Calculated properties

At the ωB97X-D3(BJ) level, the gas-phase reaction MoO2Br2 + cyclo[NHSiH2NHSiH2] → MoO(cyclo[NSiH2NHSiH2])(OH)Br2 (second reactant: a molecular model of a silazane ring of two Si; surface modeled: silicon nitride) (remark: a structure keeps a stray imaginary mode) shows a ΔrS(298 K, 1 bar) of -163.8 J/(mol K) and a zero-point vibrational energy contribution to the heat of reaction of 4.1 kJ/mol.
According to r²SCAN, an O atom (bonded to 2 In and 2 Zn; 2.65 Å from the defect) at an O vacancy holding two H (charge +2; as one H on metal and a hydroxyl; the missing O was bonded to 2 In, 1 Ga and 1 Zn; nearest metals Zn at 2.0 Å, Ga at 2.1 Å, In at 2.6 Å, In at 2.7 Å and Ga at 3.3 Å) in amorphous InGaZnO4 of low density (4.75 g/cm³) (remark: such values missed their lab check; a learned potential made the glass) has a ¹⁷O quadrupole coupling C_Q (eQV_zz/h) of -2.81 MHz and an electric-field-gradient (EFG) asymmetry η of 0.55.
At the r2SCAN with HSE06 band edges level, Si-site P (PSi) in β-silicon nitride (remark: the host's gap may be too narrow; this method missed its lab check) shows an ε(1−/1+) − Ev of 4.05 eV and an Ec − ε(1−/1+) of 1.71 eV.
At the rev-vdW-DF2//r2SCAN+rVV10 level, the reaction Ru(EtCp)2 → C14H17Ru* + H* (by C-H scission; Ru(EtCp)2 = bis(ethylcyclopentadienyl)ruthenium) at a full inhibitor layer of methanesulfonic acid (bound by MeSO3H → CH3SO3* + ½ H2; 5.4 per nm²), less one molecule per cell, on pristine Cu(111) (1.48 nm² cell) (remark: not checked against measurements; the inhibitors move aside, over an unknown barrier; the reference layer relaxed to a lower form) shows a transition-state level, with the zero of energy at the separated reactants of 1.19 eV, an activation barrier relative to the adsorbed state of 1.91 eV, a shift of the transition-state energy by the inhibitor, inhibited less uninhibited surface, each at its best site of 0.85 eV and an energy change of reaction from isolated reactants to adsorbed products of 0.69 eV.
According to r2SCAN + Boltzmann transport, Ti3SiC2 [P63/mmc] (remark: this method missed its lab check) has a phonon-limited electrical resistivity along a at 373 K of 23.5 micro-ohm cm, an electron-phonon resistivity at 373 K along [001] of 31.1 micro-ohm cm and a direction-averaged phonon-limited resistivity at 373 K of 25.6 micro-ohm cm.
According to r2SCAN on HSE06 geometries, interstitial Ir (Ir_i) in alpha-quartz silicon dioxide [P3_221, #154] (charge +1, spin 1, about C2 symmetry, nucleus: O with 2 Si at 1.63 Å, 2.67 Å from the atom with the most spin, mean of 2 alike) (remark: in a test radical the isotropic part was over 25% off the all-electron value) has an a_iso(¹⁷O) of -21.2 MHz and a ¹⁷O anisotropic hfi parameter (A∥ − a)/2 of -4.89 MHz.
At the ωB97M-V/SMD//B3LYP-D4 with 12 explicit outer waters level, the aqueous equilibrium [Ce(H2O)8]³⁺ + HPO4²⁻ ⇌ [Ce(HPO4)(H2O)8]⁺ (ligand, in any protonation state: phosphate) (remark: this method missed its lab check; the method's mean absolute error on like measurements is 1.8 log units) shows a base-10 logarithm of the binding constant K at 25 °C of 5.6 and a standard Gibbs free energy of reaction at 25 °C of -32.2 kJ/mol.
At the r2SCAN-D4//ωB97X-D3(BJ) level, the ligand-exchange pathway from MoO2Br2 + BH3 to MoH(O)2Br + BH2Br in the gas phase (remark: not checked against measurements) shows a ΔH of reaction at 298 K of 51.6 kJ/mol.